Simulation summary

Compound; Space group; Functional; Result
Mo₂InGaO₆; Pm; r2SCAN meta-GGA; "average nearest-neighbor distance around Ga (CN = 5) 1.943 angstrom; average nearest-neighbor distance around In (CN = 5) 2.522 angstrom"
WGaS4; C2/m; r2SCAN meta-GGA; average nearest-neighbor distance around Ga (CN = 5) 2.376 angstrom
AlIn2GaO4F4; Cm; DFT (PBEsol); "average nearest-neighbor distance around Ga (CN = 5) 1.953 angstrom; average nearest-neighbor distance around In (CN = 5) 2.062 angstrom"